Rb2LiLaI6 (I4/m) was studied in r²SCAN+rVV10, where its formation energy equals -1.6 eV per atom.
Within r²SCAN+rVV10, BeBF5 (Cc) (gap: HSE06, wavelength: 150, thickness: 500) is found to have a theoretical Kane energy of the transition across the least direct gap of 0.11 eV.
Within r2SCAN, Y2Au2Pb (P42/mnm) is found to have a formation energy of -0.9 eV per atom.
Within isotropic Eliashberg theory in PBEsol, Bi4ScLu3 (Pm-3m) is found to have a superconducting temperature by isotropic Eliashberg theory of 0.0 K.
Within HSE06, Ga2AsSeBr (Cmc21) is found to have a theoretical least direct gap of 2.12 eV.
Within r2SCAN, AgLiTe (Pnma) is found to have a density of 5.92 g/cm³.
Within r2SCAN, Cd(HCO2)2 (Imm2) is found to have a density of 3.04 g/cm³, an energy above competing phases of 220 meV/atom and a cohesive energy of 4.56 eV/atom.
Zn3Rb2SiP4 (C222) was studied in r²SCAN+rVV10, where its theoretical band gap equals 0.9 eV.
Within r²SCAN+D4, LuGeTe4 (Cmcm) is found to have a formation energy of -0.6 eV per atom.
TiZr2Te (I-4) was studied in r2SCAN, where its root-mean-square Fermi velocity equals 1.54 10⁵ m/s.
Within r²SCAN+rVV10, LiHF2 (R-3m) is found to have a magnetic moment of 0.0 μB per atom.
Ag2LiCs3Te3 (Cmcm) was studied in r²SCAN, of the electrons alone, at long wavelengths, where its birefringence equals 0.382 and its refractive index equals 2.255.
Within r²SCAN+rVV10, TlBiTi2O6 (P4/mmm) is found to have a volume of 15 Å³ per atom.
Sn3CdYP5 (R3m) was studied in r2SCAN, where its density equals 5.51 g/cm³, its energy above competing phases equals 152 meV/atom, its cohesive energy equals 3.49 eV/atom and its states at Fermi level equals 0.16 per eV per atom.
Within LDA, Th2SnON (I-4m2) is found to have a density of 9.83 g/cm³ and a states at Fermi level of 0.20 per eV per atom.
Within HSE06, CsAlC2O6 (R-3m) is found to have a theoretical band gap of 5.3 eV.